[PBEsol] Y2CoNi3Si4 (space group P-4m2) (remark: doubtful: the average over energy may be far from the value at the Fermi level itself, and can even change the other way): near-Fermi-level density of states (DOS, window half-width ≈ 0.4 eV) = 0.540 states/eV per atom
[r²SCAN] V3Cr3W2 (space group R-3m): formation energy from the elements = 0.07 eV/atom